First-principles data

Within r²SCAN + defect scattering theory, aluminum at the silicon position (Al$_\text{Si}$) in niobium disilicide (P6$_2$22, No. 180) (remark: not checked against measurements) is found to have a residual resistivity in the dilute limit (averaged over directions) of 5.79 μΩ cm per at.%, a residual resistivity in the dilute limit (along a) of 6.91 μΩ cm per at.% and a residual resistivity in the dilute limit (along c) of 3.55 μΩ cm per at.%.
Within r²SCAN+rVV10, a gain peak (mostly the antisymmetric C-H stretch of CH2 bonded to C and Si) in the infrared difference spectrum (after less before, reacting groups only, field normal to the surface, 20 cm-1 line width) of the step O-H* + Si(nPr)Cl3 → O-Si(nPr)Cl2* + HCl on amorphous SiO2 with 4.1 OH per nm² (1.5 nm² cell) (remark: not checked against measurements; one small patch, and a learned potential made the glass; the product may have lower forms) is found to have an infrared intensity gained (per cell, as that of one line of the same height) of 6.9 km/mol.
Within HSE06 ΔSCF on r²SCAN+rVV10 geometries, a surface Si atom (bonded to 3 N; 0.5 Å below the surface's top heavy atom; one of 9 alike) of bare β-Si3N4(0001) (remark: its lab check passed, but had no case like this; the surface is metastable, as it has a lower form; less sure, as electrons probably drifted into a level that the hole pulls down) is found to have a core-level Si 2p3/2 binding energy (from the vacuum level, calibrated to one measured line) of 107.43 eV and a core-level Si 2p3/2 binding-energy shift (relative to the substrate's own line) of 0.61 eV.
Within transition-state theory on ωB97M-V//r²SCAN+rVV10, the reaction AsH3 → AsH2* + H* (opening one of the surface's Si-Si bonds) on Cl/Si(100)-(2×1) at one Cl per dimer atom (surface cell area 1.18 nm², p = 10 Pa) (remark: r2SCAN+rVV10 missed its lab check on sticking probabilities; with estimated vibrations) is found to have a log10 of the rate constant of the reaction from the adsorbed state in s⁻¹ (250 °C) of -10.4.
Within r²SCAN+rVV10, NiSi(010) (Pnma, b < a and b < c) with 3.5 Cl atoms per nm² adsorbed on the clean surface (1.13 nm² slab cell) (remark: from a provisional projection; the starting surface has a lower form) is found to have a mean ICOHP of the intact back bonds to Ni, Si before the modification (surface Si bonded to 1 Cl of the added atoms) of -2.53 eV and a mean ICOHP of the intact back bonds to Ni, Si after the modification (surface Si bonded to 1 Cl of the added atoms) of -2.34 eV.
Within DFT (r2SCAN), a Ga atom (bonded to 5 O; 2.60 Å from the defect) at an O vacancy (charge +2; the missing O was bonded to 1 In, 1 Ga and 1 Zn; nearest metals Zn at 1.7 Å, Ga at 2.0 Å, In at 2.3 Å, Ga at 2.6 Å and Ga at 2.8 Å) in In-Ga-Zn oxide (amorphous, 1:3:2 metal atomic ratio) (remark: not checked against measurements; a learned potential made the glass; without the cell's charged background, about 0.2 eV higher per unit of positive charge; with the core hole its sign may differ) is found to have an initial-state Ga 1s binding-energy shift (relative to its element's mean in the defect-free film) of 0.09 eV and an initial-state Ga 1s binding-energy shift (relative to the same atom without the defect) of 0.06 eV.
Within rev-vdW-DF2, the H-transfer step from adsorbed CH$_2$CHCHCH$_2$O to the Ru(10-11) surface, CH$_2$CHCHCH$_2$O* → CH$_2$CHCCH$_2$O* + H* is found to have a C-H distance in the transition state (breaking bond) of 1.55 Å, a magnitude of the transition state's imaginary frequency (rigid slab) of 810 cm-1, a net Bader charge on the adsorbate in the transition state of -0.99 e and a zero-point correction to the forward barrier of -0.11 eV.
Within PBEsol ΔSCF on HSE06 geometries, a Si atom (bonded to 1 O at 1.66 Å and 3 Si at 2.34 to 2.46 Å; 2.9 Å from the defect's centre; 2.0 Å into the Si from the interface) at interstitial H (charge 0; spin moment 1 μB; 0.1 Å into the Si from the interface) in a stack of Si(001)–SiO$_2$ interface model 2 (remark: atoms' shifts narrowly missed their lab check; one small model of the interface; the mean of any spin-split line; the frozen core made Si's shifts 12% too large in test molecules) is found to have a core-level Si 2p binding-energy shift (relative to the same atom without the defect) of -0.04 eV.
polar orthorhombic HfO$_2$ (space group 29) with cation-site Al at 6.25% and compensating O vacancies on 1.56% of the O sublattice ((111) thin film, in-plane biaxial strain -2%, one Hf$_{30}$Al$_2$O$_{63}$ quasirandom supercell, homogeneous ferroelectric switching along the polar/spacer layer-exchange path) was studied in DFT (PBEsol) (remark: not checked against measurements; the polar phase is strongly distorted), where its energy of the reversed state relative to the start, with the dopants left in place equals 13.0 meV per formula unit and its spontaneous polarization (half the charge switched along c) equals 38.3 μC/cm².
the gas-phase reaction Ti(NMe2)3(hfac) → Ti(NMe2)3 + hfac (hfac: hexafluoroacetylacetonato) was studied in a collision-limit estimate on ωB97M-V//PBE0-D3(BJ) (remark: not checked against measurements), where its log10 of an upper bound on the high-pressure rate constant in s⁻¹ (200 °C) equals -28.2, its log10 of an upper bound on the high-pressure rate constant in s⁻¹ (300 °C) equals -19.5 and its log10 of an upper bound on the high-pressure rate constant in s⁻¹ (400 °C) equals -13.4.
Within r²SCAN+rVV10, a near-interface Si dangling bond with three C back-bonds at nitrided SiO$_2$ on polar-face 4H-SiC (0.7 Å into the 4H-SiC from interface 1, the Si face, (0001), of 4H-SiC against nitrided SiO2, total charge 0, reaction: Si• + HF → Si-F + H) (remark: one path at one site in one model; the reactants have a lower arrangement; the products have a lower arrangement; not checked against measurements) is found to have a reaction energy (final less initial state) of -0.11 eV.
Within rev-vdW-DF2, a supported Sn_3 cluster on hydroxylated α-Al$_2$O$_3$(0001) at a bridging-OH density of 15.3 nm⁻² (most stable configuration found, no reaction with the surface) (remark: the same calculation in r2SCAN+rVV10 missed its lab check; the program warned about an electronic state) is found to have a binding energy per atom against free atoms (positive if bound) of 2.20 eV.
A germanium–vacancy defect pair (Ge$_\text{Si}$–V$_\text{C}$) in 4H-carborundum (4H polytype, charge +1, spin 1/2, on the hexagonal site of Si and the quasi-cubic site of C, about Cs symmetry, nucleus: Si with 3 C at 1.85 to 1.90 Å, with the most spin, mean of 2 alike) was studied in PBEsol on HSE06 geometries (remark: the isotropic part lacks core polarization), where its isotropic ²⁹Si hyperfine coupling a equals -122 MHz and its axial ²⁹Si hyperfine coupling b (A∥ = a + 2b) equals -16.0 MHz.
Within r²SCAN+rVV10, the reaction [C5H7O2]* + Hf(MeCp)2Me(OMe) → Me* + [C5H7O2]Hf(MeCp)2(OMe)* (Hf(MeCp)2Me(OMe) = methoxo(methyl)bis(methylcyclopentadienyl)hafnium) at a full inhibitor layer of acetylacetone (enol) (bound by Hacac + OH* → C5H7O2* + H2O; 3.3 per nm²), less one molecule per cell, on amorphous HfO$_2$ with 6.7 OH per 100 Å² of surface (in-plane cell area 1.19 nm²) (remark: one patch of a glass that a learned potential made) is found to have a reacting Hf-O distance at the transition state (shorter of two) of 2.14 Å, a reacting Hf-O distance at the transition state (longer of two) of 3.95 Å, a reacting C-Hf distance at the transition state (shorter of two) of 2.54 Å and a reacting C-Hf distance at the transition state (longer of two) of 2.66 Å.
An O atom (bonded to 2 Ga and 1 Zn; 3.56 Å from the defect) at interstitial H (charge -1; as a hydroxyl; nearest metals Ga at 2.5 Å, Zn at 2.6 Å, Zn at 2.6 Å, In at 2.6 Å and Zn at 2.7 Å) in In-Ga-Zn oxide (amorphous, 1:1:4 metal atomic ratio) was studied in DFT (r2SCAN) (remark: such values missed their lab check; a learned potential made the glass; it may ionize in a larger cell; metals trap two of the electrons, and in HSE06 such forms are almost never as stable as charge +1), where its quadrupole coupling C_Q of ¹⁷O equals 5.47 MHz and its field-gradient asymmetry η equals 0.42.
A Zn atom (neighbours O at 1.89, 1.90 and 1.98 Å; nearest metal Ga at 2.71 Å; 2.4 Å from the defect) at an O vacancy (charge +2; the missing O was bonded to 1 Ga and 3 Zn; nearest metals Zn at 1.9 Å, Zn at 2.4 Å, Ga at 2.8 Å, Zn at 3.0 Å and Zn at 3.1 Å) in In-Ga-Zn oxide (amorphous, 1:3:6 metal atomic ratio) was studied in HSE06 on r²SCAN geometries (remark: such values missed their lab check; a learned potential made the glass), where its quadrupole coupling C_Q of ⁶⁷Zn equals 48.2 MHz and its field-gradient asymmetry η equals 0.49.
an isolated Cu adatom on 1 ML pseudomorphic Pd/Cu(100) was studied in RPBE (remark: not checked against measurements; the adatom is partly embedded, or the surface buckles under it; the added element's arrangement is assumed), where its hopping diffusion barrier in the easiest direction equals 0.631 eV.
Within rev-vdW-DF2, atomic H on the Si-terminated tetragonal MoSi2(112) surface (1.2 × 10¹⁴ H atoms/cm², lowest-energy position) is found to have a vibrational frequency of H in the fixed host (lowest of three modes) of 497 cm⁻¹, a vibrational frequency of H in the fixed host (middle of three modes) of 578 cm⁻¹ and a vibrational frequency of H in the fixed host (highest of three modes) of 2005 cm⁻¹.
polar orthorhombic (Pca21) HfO2 with Nb on 3.12% of the cation sites and N on 1.56% of the anion sites (stress-free, one quasi-random Hf31NbO63N cell) was studied in r²SCAN+rVV10, where its effective coordination number of Nb equals 6.3, its mean bond length of Nb equals 2.054 Å, its effective coordination number of Hf equals 6.8, its mean bond length of Hf equals 2.132 Å, its effective coordination number of O equals 3.4 and its mean bond length of O equals 2.129 Å.
gaseous AsCl2(NHtBu)⁻ (doublet, anion of: (tert-butylamino)dichloroarsine) was studied in ωB97X-D3(BJ), where its zero-point energy equals 3.829 eV.
a 6-atom Mo cluster on bare TiN(111), ending in Ti (unreacted with the surface) was studied in r²SCAN+rVV10 (remark: this method missed its lab check; a larger cell may hold a lower, longer shape; the slab's magnetism may be an artefact), where its energy of the heaped or upright form less the flat-lying form equals 0.98 eV.
gaseous WF5(SMe) was studied in PBE0-D3(BJ), where its shortest W-F distance (centre to ligand) equals 1.831 Å, its longest W-F distance (centre to ligand) equals 1.862 Å, its W-S distance (centre to ligand) equals 2.328 Å, its intrinsic atomic orbital charge on the central W equals 2.21 e and its Bader charge on the central W equals 3.27 e.
Within DFT (r2SCAN), an In atom (bonded to 6 O; 3.71 Å from the defect) at an O vacancy (charge +2; the missing O was bonded to 4 In; nearest metals In at 2.3 Å, In at 2.4 Å, In at 2.4 Å, In at 2.8 Å and In at 3.4 Å) in In-Ga-Zn oxide (amorphous, 10:1:1 metal atomic ratio) (remark: such values missed their lab check, which had only other elements; a learned potential made the glass) is found to have a quadrupole coupling C_Q of ¹¹⁵In of -248 MHz and a field-gradient asymmetry η of 0.80.
Within HSE06 on r²SCAN geometries, an In atom (bonded to 5 O at 2.07 to 2.20 Å) in In-Ga-Zn oxide (amorphous, 2:1:2 metal atomic ratio) (defect-free quenched configuration #4) (remark: such values missed their lab check, which had only other elements; a learned potential made the glass) is found to have a quadrupole coupling C_Q of ¹¹⁵In of -148 MHz.